Computed values

When Ga$_{2}$AlAs$_{2}$P [Imm2] is calculated with PBEsol, the directionally averaged hole effective mass (harmonic mean) is 0.190 mₑ, the Voigt–Reuss–Hill shear modulus is 44.42 GPa, the VRH-averaged elastic modulus E is 111.3 GPa, the Poisson's ratio (Hill) is 0.254 and the Vickers hardness (empirical model) is 6.707 GPa.

When C$_{2}$N$_{2}$S$_{3}$ [Pnma] (P = 8 GPa) is calculated with rev-vdW-DF2, the directionally averaged hole effective mass (harmonic mean) is 1.762 mₑ.